DFT results

[DD-RSH-CAM] AgIrO8S2 (C2/m, no. 12), native Ir interstitial (remark: further charges may be stable): (3+/0) defect level above the top of the valence band = 1.73 eV, (3+/0) defect level below the bottom of the conduction band = 4.15 eV, (0/−) defect level above the top of the valence band = 4.61 eV, (0/−) defect level below the bottom of the conduction band = 1.26 eV